With BEEF-vdW, we obtain for a neutral hydrogen interstitial defect in SrAg₅Al₇ [Cm] (26-atom supercell) a near-Fermi-level density of states (DOS, window half-width ≈ 0.4 eV) of 0.254 states/eV per atom.
With PBEsol, we obtain for TiV₃Ru₈Ni₄ [I4/mmm] a near-Fermi-level density of states (DOS, window half-width ≈ 0.4 eV) of 0.853 states/eV per atom, a Hill shear modulus of 136.2 GPa, a VRH Young's modulus of 351.2 GPa, a frequency of the highest optical mode at Γ in the computed cell of 262.9 cm⁻¹, an energy of mixing ΔE_mix (reference states: VRu₂Ni and TiRu₂Ni, both in space group P4/mmm) of -2.337 meV per atom and an isotropic Poisson ratio (VRH) of 0.289.
With PBEsol, we obtain for chlorine replacing nitrogen (site 1 of 5) in TaW₃MoN₅ [P3m1] (1 out of 20) a near-Fermi-level density of states (DOS, window half-width ≈ 0.4 eV) of 0.453 states/eV per atom.
Calculations on V3W5 [Im-3m] with HSE12s yield a near-Fermi-level density of states (DOS, window half-width ≈ 0.4 eV) of 0.536 states/eV per atom.
With vdW-DF3-opt2, we obtain for NiAs-type aluminium phosphide [P6₃/mmc] a near-Fermi-level density of states (DOS, window half-width ≈ 0.4 eV) of 0.194 states/eV per atom.
Calculations on a neutral oxygen interstitial defect in Ba₂Rh [P4₂/mnm] (24-atom supercell) with HISS yield a near-Fermi-level density of states (DOS, window half-width ≈ 0.4 eV) of 0.606 states/eV per atom.
With r2SCAN+SOC, we obtain for a neutral nitrogen-site vacancy in LaZnAsN [P6₃mc] (32-atom supercell) a near-Fermi-level density of states (DOS, window half-width ≈ 0.4 eV) of 0.585 states/eV per atom.
Calculations on Ba₃Ti₂S₇ [I4/mmm] with PBEsol yield a near-Fermi-level density of states (DOS, window half-width ≈ 0.4 eV) of 0.265 states/eV per atom.
With AM05, we obtain for V2W3N5 [Cm] a near-Fermi-level density of states (DOS, window half-width ≈ 0.4 eV) of 0.512 states/eV per atom.
Calculations on a neutral tantalum antisite on the selenium site (next to 1 Sn and 2 Ta) in HfTa₂SnSe₈ [P2/m] (36-atom supercell) with optB88-vdW yield a near-Fermi-level density of states (DOS, window half-width ≈ 0.4 eV) of 0.306 states/eV per atom.
Calculations on aluminum replacing nickel (12-fold site) in Ti₅Ni₇ [P3̄m1] (1 out of 21) with HSE03 yield a near-Fermi-level density of states (DOS, window half-width ≈ 0.4 eV) of 0.866 states/eV per atom.
With r²SCAN, we obtain for a neutral rhodium-site vacancy in Mo₂IrRh [Pmm2] (32-atom supercell) a near-Fermi-level density of states (DOS, window half-width ≈ 0.4 eV) of 0.774 states/eV per atom.
With PBEsol, we obtain for Y₃IrAl₃SnGe [P3] a near-Fermi-level density of states (DOS, window half-width ≈ 0.4 eV) of 0.291 states/eV per atom.
With AM05, we obtain for Y₃Pd₁₂Bi [P4/mmm] a near-Fermi-level density of states (DOS, window half-width ≈ 0.4 eV) of 0.435 states/eV per atom.
With PBEsol, we obtain for gallium replacing germanium (next to 5 Ni and 4 Pt) in PtNi₃Ge₂ [P4mm] (25% Ga-doped) a near-Fermi-level density of states (DOS, window half-width ≈ 0.4 eV) of 0.349 states/eV per atom.
Calculations on Zr₃Co₂Ag [P4/mmm] with HSE06 (remark: doubtful: the cells may be in different spin or electronic states, so their differences needn't come from the stated change) yield a near-Fermi-level density of states (DOS, window half-width ≈ 0.4 eV) of 0.894 states/eV per atom.
With PBEsol, we obtain for Cu2CoSiO5 [C2/m] (remark: doubtful: the moment doesn't fit the electron count, so bands are partly filled on this k-mesh) a near-Fermi-level density of states (DOS, window half-width ≈ 0.4 eV) of 0.485 states/eV per atom, a spin polarisation near the Fermi level of -43.31 % and a maximum atom-resolved spin moment of 2.534 μ_B.
Calculations on the neutral calcium self-interstitial in Ca₂Pt₄AgGa₃ [P4̄m2] (40-atom supercell) with r2SCAN+SOC yield a near-Fermi-level density of states (DOS, window half-width ≈ 0.4 eV) of 0.325 states/eV per atom.
With HISS, we obtain for a neutral nickel antisite on the cobalt site in Ti₂CoNi₂Si₄ [P3m1] (36-atom supercell) a near-Fermi-level density of states (DOS, window half-width ≈ 0.4 eV) of 0.171 states/eV per atom.
With LDA, we obtain for a neutral zirconium-site vacancy in YZr₂Ga₉ [P4/mmm] (24-atom supercell) (remark: doubtful) a near-Fermi-level density of states (DOS, window half-width ≈ 0.4 eV) of 0.362 states/eV per atom.
Calculations on In substituting for Sn (site 3 of 4) in TaSn4S7Se3 [P3m1] (1 in 12) with r2SCAN+D3(BJ) yield a near-Fermi-level density of states (DOS, window half-width ≈ 0.4 eV) of 0.214 states/eV per atom.
Calculations on a neutral antimony antisite on the hafnium site in hafnium diantimonide [P4/nmm] (24-atom supercell) with HISS yield a near-Fermi-level density of states (DOS, window half-width ≈ 0.4 eV) of 0.297 states/eV per atom.
Calculations on Ga₄AlN₂P₃ [R3m] with HSE06 yield a near-Fermi-level density of states (DOS, window half-width ≈ 0.4 eV) of 0.033 states/eV per atom.
With vdW-DF3-opt2, we obtain for gallium replacing gold in Ba₅Rh₂Au [Fmmm] (1 out of 4) a near-Fermi-level density of states (DOS, window half-width ≈ 0.4 eV) of 0.679 states/eV per atom.
Calculations on CrNbCN [P4/mmm] with LDA yield a near-Fermi-level density of states (DOS, window half-width ≈ 0.4 eV) of 0.438 states/eV per atom and a maximum atom-resolved spin moment of 2.245 μ_B.
Calculations on BaOsO₃ [Pm3̄m] with rMS-RPBEl yield a near-Fermi-level density of states (DOS, window half-width ≈ 0.4 eV) of 0.569 states/eV per atom, a spin polarisation near the Fermi level of -5.30 % and a maximum atom-resolved spin moment of 0.733 μ_B.
With HSE06, we obtain for lead replacing hafnium in Hf₂Zr₅NbN₈ [P2/m] (1 out of 4) a near-Fermi-level density of states (DOS, window half-width ≈ 0.4 eV) of 0.235 states/eV per atom.
With PBEsol, we obtain for a neutral Sc vacancy (next to 2 Ge, 10 Sc and 3 Te) in Sc10Ge3Te3 [P-62m] (32-atom cell) a near-Fermi-level density of states (DOS, window half-width ≈ 0.4 eV) of 0.878 states/eV per atom.
Calculations on Cd substituting for Ta in C15 TaV2 [Fd-3m] (1 in 8) with optB88-vdW yield a near-Fermi-level density of states (DOS, window half-width ≈ 0.4 eV) of 1.031 states/eV per atom.
With rMS-RPBEl, we obtain for a neutral magnesium-site vacancy (site 3 of 3) in Mg₆VFeO₈ [P4/mmm] (32-atom supercell) (remark: doubtful: the cells may differ in a second way, such as a distortion that only some of them made, so their differences needn't come from the stated change) a near-Fermi-level density of states (DOS, window half-width ≈ 0.4 eV) of 0.139 states/eV per atom and a spin polarisation near the Fermi level of 20.62 %.
With HSE03, we obtain for Ti6TaSiC4 [P-6m2] a near-Fermi-level density of states (DOS, window half-width ≈ 0.4 eV) of 0.389 states/eV per atom.
With mBEEF, we obtain for Ti₃Nb₃Rh₄Cu₄Al₂ [Fmm2] a near-Fermi-level density of states (DOS, window half-width ≈ 0.4 eV) of 0.743 states/eV per atom.